DFT results

Crystal & Symmetry & System & Functional & Remark & E$_{form}$ [eV] \\
\hline
LiSrP & #194 & neutral Sr monovacancy (V$_\text{Sr}$), 24-atom supercell, referenced to the pure elements & MACE-MPA-0 (machine-learned potential) & - & 3.27 \\
HfSnO$_{4}$ & #113 & neutral Sn-on-Hf antisite (Sn$_\text{Hf}$), 24-atom supercell, referenced to the pure elements & AM05 & doubtful: it includes the strain energy of another functional's geometry & 5.33 \\
ordered PtS$_{1.5}$Se$_{0.5}$ & #6 & neutral S monovacancy (V$_\text{S}$) (site 2 of 3), 24-atom supercell, referenced to the pure elements & rev-vdW-DF2 & - & 2.05 \\
Y$_{2}$Ge$_{3}$ & #71 & neutral Y monovacancy (V$_\text{Y}$), 25-atom supercell, Y-rich conditions & HSE06 & doubtful: it includes the strain energy of another functional's geometry & 4.19 \\
Pd8Zn2As & Immm & neutral Zn-on-Pd antisite (next to 8 Pd and 4 Zn), 33-atom cell, from the pure elements & PET-MAD-S 1.6 (machine-learned potential) & - & -0.80 \\
K$_{2}$ZnTe$_{2}$ & #15 & neutral Cu in an interstitial position (Cu$_\text{i}$), 30-atom supercell, referenced to the pure elements & LDA & doubtful: it includes the strain energy of another functional's geometry & 2.00 \\
Fe$_{9}$Co$_{2}$Pt & #123 & neutral Pt-on-Fe antisite (Pt$_\text{Fe}$) (next to 4 Co and 10 Fe), 24-atom supercell, referenced to the pure elements & optB88-vdW & doubtful: it includes the strain energy of another functional's geometry & 0.10 \\
ZrV3Mo2N6 & P3m1 & neutral V vacancy (site 2 of 3), 48-atom cell, from the pure elements & PET-MAD-S 1.6 (machine-learned potential) & - & 2.74 \\
Mo$_{2}$N$_{3}$ & #8 & neutral Mo monovacancy (V$_\text{Mo}$) (site 1 of 3), 30-atom supercell, N-rich conditions & r2SCAN+D3(BJ)-ATM & doubtful: it includes the strain energy of another functional's geometry & 5.34 \\
WRh$_{7}$ & #225 & neutral Rh-on-W antisite (Rh$_\text{W}$), 32-atom supercell, Rh-rich conditions & PET-MAD-S 1.6 (machine-learned potential) & - & -0.03 \\
V$_{7}$Ru & #229 & neutral vanadium monovacancy (v$_\text{V}$) (next to 2 Ru and 6 V), 32-atom supercell, Ru-rich conditions & r2SCAN & - & 2.87 \\
Nb$_{3}$In & #123 & neutral Nb-on-In antisite (Nb$_\text{In}$), 32-atom supercell, Nb-rich conditions & PBEsol & - & 0.34 \\
ordered MoS$_{1.25}$Se$_{0.75}$ & #156 & neutral Se monovacancy (V$_\text{Se}$) (site 3 of 3), 36-atom supercell, referenced to the pure elements & rev-vdW-DF2 & - & 2.64 \\
Hf$_{2}$PdNi$_{3}$Al$_{2}$ & #156 & neutral interstitial Pd (Pd$_\text{i}$), 32-atom supercell, referenced to the pure elements & PBEsol & - & 0.12 \\
Hf$_{2}$SnSe$_{6}$ & - & neutral Hf-on-Sn antisite (Hf$_\text{Sn}$) in a sheet, 36-atom supercell, referenced to the pure elements & PET-OMAD-S+D3(BJ) (machine-learned potential) & - & -3.14 \\
Ag5Al & Cmmm & neutral Ag vacancy (site 3 of 3), 36-atom cell, Ag-rich & r2SCAN+rVV10 & doubtful: it includes the strain energy of another functional's geometry & 0.99 \\